Computed values

formula	space group	case	method	remark	activation energy for Al-vacancy-mediated diffusion at equilibrium under Au-rich conditions, referenced to the most stable site [eV]	Al-rich equilibrium activation enthalpy of diffusion via V_Al, with its most stable site as the zero of energy [eV]
AuAl2	Fm-3m	Zn in solid solution, chemical potentials bounded by the elemental phases or spontaneous vacancy formation, competing compounds not considered	DFT (r2SCAN)	this method missed its lab check	2.24	3.52